Li2Ga3VO8 (P1, #1) by r²SCAN → electrons per atom (filled shells, Ga 4s) 0.5, band centre from the valence band top (filled shells, Ga 4s) -5.08 eV, electrons per atom (filled shells, Ga 4p) 0.8, band centre from the valence band top (filled shells, Ga 4p) -3.07 eV, electrons per atom (filled shells, V 3d) 2.9, band centre from the valence band top (filled shells, V 3d) -3.88 eV
CsIrTeO6 (Imma, #74) by r²SCAN → electrons per atom (filled shells, Te 5p) 1.3, band centre from the valence band top (filled shells, Te 5p) -6.80 eV, electrons per atom (filled shells, O 2p) 4.9, band centre from the valence band top (filled shells, O 2p) -3.73 eV
RaP3 (C2/m, #12) by r²SCAN+rVV10 → electrons per atom (filled shells, P 3p) 3.8, band centre from the valence band top (filled shells, P 3p) -3.27 eV
La2PdCu (P2_1/m, #11) by r²SCAN → electrons per atom (filled shells, Cu 3d) 9.7, band centre from the Fermi level (filled shells, Cu 3d) -3.19 eV
HoIn3 (Pm-3m, #221) by r²SCAN → electrons per atom (filled shells, Ho 5d) 2.4, band centre from the Fermi level (filled shells, Ho 5d) -2.28 eV, electrons per atom (filled shells, In 5s) 1.1, band centre from the Fermi level (filled shells, In 5s) -5.57 eV, electrons per atom (filled shells, In 5p) 2.0, band centre from the Fermi level (filled shells, In 5p) -3.22 eV
Ca3Pd2Si2 (Pbcm, #57) by r²SCAN → electrons per atom (filled shells, Pd 4d) 9.4, band centre from the Fermi level (filled shells, Pd 4d) -3.66 eV, electrons per atom (filled shells, Si 3p) 3.7, band centre from the Fermi level (filled shells, Si 3p) -2.31 eV
CaW2O(PO4)2 (Pnma, #62) by r²SCAN+U → electrons per atom (filled shells, W 5d) 3.9, band centre from the valence band top (filled shells, W 5d) -2.94 eV, electrons per atom (filled shells, P 3p) 1.0, band centre from the valence band top (filled shells, P 3p) -7.74 eV, electrons per atom (filled shells, O 2p) 5.1, band centre from the valence band top (filled shells, O 2p) -5.39 eV
LaCo2Ga5 (Immm, #71) by r²SCAN → electrons per atom (filled shells, Ga 4s) 1.1, band centre from the Fermi level (filled shells, Ga 4s) -6.53 eV, electrons per atom (filled shells, Ga 4p) 2.1, band centre from the Fermi level (filled shells, Ga 4p) -3.51 eV